First-principles data

crystal	space group	system	method	result
HfNiSi2	Pmn21	+0.5% biaxial strain in the (001) plane	WC	electronic DOS in a window of about ±0.2 eV centered on the Fermi energy 0.296 states/eV per atom; energy difference ΔE with respect to the unstrained lattice 0.700 meV per atom; ⟨σ_∥⟩ (tension positive) 1.566 GPa
TiPtSi	F-43m	on the lattice of HfPtSi	r2SCAN	computed minimum direct band gap 1.924 eV